Calculations on Pd2Ni2TiZr2As4 (space group Pm) with DFT (r2SCAN) yield a minimum Ni–As interatomic distance of 2.34 Å, a minimum Pd–As interatomic distance of 2.47 Å, a minimum Zr–As interatomic distance of 2.65 Å and a minimum Ti–As interatomic distance of 2.71 Å.
With DFT (r2SCAN), we obtain for tin-119 Mössbauer spectra of SnGa2Ag (space group C2/c) a Sn isomer shift relative to CaSnO3 or SnO2 of 2.67 mm/s, a quadrupolar splitting for Sn of -0.71 mm/s, a V_zz at the Sn nucleus of 8.48 ×10²¹ V/m² and a quadrupole asymmetry parameter for tin of 0.18.
With r2SCAN+rVV10, we obtain for SmTl2RbBr6 (space group R3) a V/N of 38.5 Å³ per atom.
Calculations on Ba4SbP (space group P4/mmm) with r2SCAN+rVV10 yield a DOS(E_F) (with SOC) of 0.49 per eV per atom.
Calculations on SnThCl6 (space group P-31c) with r2SCAN+rVV10 yield a per-atom electron population of the occupied Th(6d) states of 2.0, a per-atom electron population of the occupied Th(5f) states of 0.6, an occupied Th 5f band center relative to the valence band maximum of -2.24 eV, a per-atom electron population of the occupied Sn(5s) states of 1.9, an occupied Sn 5s band center relative to the valence band maximum of -4.51 eV and a per-atom electron population of the occupied Sn(5p) states of 1.2.
With DFT (r2SCAN), we obtain for FrAgN2O6 (space group C2/m) an energy offset between the first and second valence bands of 0.00 eV.
With DFT (r2SCAN), we obtain for PaPtMnO6 (space group C2/c) an average net Bader charge per Mn atom of 1.86 e, an average net Bader charge per Pt atom of 1.55 e, an average net Bader charge per Pa atom of 2.94 e and an average net Bader charge per O atom of -1.06 e.
Calculations on RhCrBr6 (space group C2) with r2SCAN+U+rVV10 yield an E above hull of 4 meV atom⁻¹ and a mass density of 5.02 g/cm^3.
Calculations on Nb2Pd9Al (space group P4/mmm) with DFT (r2SCAN) yield an average Bader volume of Nb of 12.8 Å³, an average Bader volume of Pd of 16.3 Å³ and an average Bader volume of Al of 8.3 Å³.
With DFT (r2SCAN), we obtain for Ag3F4 (space group I-42d) a saturation magnetisation μ_0M_s of 0.12 T.
Calculations on Rb2HfBr4Cl2 (space group C2/m) with r2SCAN+rVV10 yield a mass density of 4.36 g/cm^3.
Calculations on ULa3K3S8 (space group R-3m) with hybrid DFT (HSE06) yield a calculated bandgap energy of 2.44 eV.
With DFT (r2SCAN), we obtain for AlTl2F5 (space group Cmcm) an electron band mass of 0.75 m0.
With r2SCAN+rVV10, we obtain for C3H8NNaO6S (space group P21/c) an absolute value of the nuclear quadrupole coupling constant of nitrogen of 1.45 MHz, a highest N NQR frequency of 1.26 MHz, a V_zz at the S nucleus of -1.74 ×10²¹ V/m², a quadrupole asymmetry parameter for sulfur of 0.26, an absolute value of the nuclear quadrupole coupling constant of sulfur of 2.93 MHz and a highest S NQR frequency of 1.48 MHz.
Calculations on CrXeF6 (space group P21/c) with hybrid DFT (HSE06) yield a max. abs. magnetic moment per Cr atom (within atomic spheres) of 1.57 μ_B.
Calculations on Ga4Ni4Ca3 (space group I-43m) with DFT (r2SCAN) yield a plasma frequency of 2.89 eV, a v_F,rms of 3.81 ×10⁵ m/s and a λ × ρ_0 of 23.2 ×10⁻¹⁶ Ω m².
Calculations on Cu2NaK3F9 (space group P-3m1) with DFT (r2SCAN) yield an effective mass of electrons in the (001) plane of 16 m0 and an electron effective mass along c of 48 m0.
Calculations on ZnRh6V (space group P4/mmm) with DFT (r2SCAN) yield an absolute value of the nuclear quadrupole coupling constant of zinc of 3.21 MHz and a highest Zn NQR frequency of 0.964 MHz.
With DFT (r2SCAN), we obtain for YPdAgSi2 (space group I-4m2) an elastic stiffness constant C11 of 193 GPa, an elastic stiffness constant C12 of 75.9 GPa, an elastic stiffness constant C13 of 97.8 GPa, an elastic stiffness constant C33 of 208 GPa, an elastic stiffness constant C44 of 68.3 GPa and an elastic stiffness constant C66 of 58.6 GPa.
Calculations on OsCu2CsCl8 (space group C2/m) with r2SCAN+rVV10 yield a minimum Cu–Cl interatomic distance of 2.22 Å, a minimum Os–Cl interatomic distance of 2.29 Å and a minimum Cs–Cl interatomic distance of 3.43 Å.
Calculations on HgAsBr (space group P21/m) with r2SCAN+rVV10 yield a conduction-band density-of-states effective mass of 0.51 m0, a 300 K effective density of conduction-band states N_C of 9.1e+18 per cm³, a gap to the next-higher conduction band of 0.60 eV, an effective mass of a hole (m*_h) of 0.66 m0, a density-of-states mass m_d* for holes of 0.90 m0 and an effective density of states at the valence band edge at 300 K of 2.1e+19 per cm³.
With DFT (r2SCAN), we obtain for RbH2BrF8 (space group C2/m) a V/N of 15.4 Å³ per atom.
Calculations on VAg2RbCl8 (space group P-1) with r2SCAN+rVV10 yield a minimum V–Cl interatomic distance of 2.24 Å, a minimum Ag–Cl interatomic distance of 2.48 Å and a minimum Rb–Cl interatomic distance of 3.25 Å.
With DFT (r2SCAN), we obtain for Al6IrSr (space group P4/mmm) an interband part of Im ε(ω) at a photon energy of 3 eV of 13 and an interband part of Im ε(ω) at a photon energy of 5 eV of 5.8.
With r2SCAN+rVV10, we obtain for Yb2Rb2SbAs (space group P4mm) an occupied As 4p band center relative to the valence band maximum of -2.54 eV.
Calculations on Ru2YGe3 (space group Cmcm) with DFT (r2SCAN) yield a plasma frequency of 3.22 eV, a v_F,rms of 4.62 ×10⁵ m/s, a λ × ρ_0 of 22.7 ×10⁻¹⁶ Ω m², a lowest free-carrier plasma energy of 2.57 eV, a max. plasma freq. of 3.80 eV and a resistivity scaling figure of merit ρλ for the best axis of 17.0 ×10⁻¹⁶ Ω m².
With r2SCAN+U, we obtain for CdMoO2(PO4) (space group P21/c) an average Bader volume of Cd of 15.0 Å³, an average Bader volume of Mo of 9.8 Å³, an average Bader volume of P of 2.8 Å³ and an average Bader volume of O of 14.7 Å³.
With r2SCAN+rVV10, we obtain for In4SeS5 (space group Pmmn) a V_zz at the Se nucleus of -18.8 ×10²¹ V/m² and a quadrupole asymmetry parameter for selenium of 0.25.
With r2SCAN+rVV10, we obtain for Sc5RbSe8 (space group C2/m) an average net Bader charge per Rb atom of 0.85 e, an average net Bader charge per Sc atom of 1.79 e and an average net Bader charge per Se atom of -1.23 e.
With DFT (r2SCAN), we obtain for SnAu2Sr2 (space group Immm) an interband part of Im ε(ω) at a photon energy of 3 eV of 5.5 and an interband part of Im ε(ω) at a photon energy of 5 eV of 5.2.
With DFT (r2SCAN), we obtain for Zn6Sc5La (space group Immm) a La-5d N(E_F) per eV per La atom of 1.55, a La-4f N(E_F) per eV per La atom of 0.11, a Sc-3d N(E_F) per eV per Sc atom of 1.31 and a Zn-3d N(E_F) per eV per Zn atom of 0.021.
With DFT (r2SCAN), we obtain for Sc5RhIr4 (space group P4/mmm) an absorption cross section per unit volume of a small sphere in water from 400 to 700 nm of 24 μm²/μm³ and an absorption cross section per unit volume of a small sphere in water from 700 to 1350 nm of 3.8 μm²/μm³.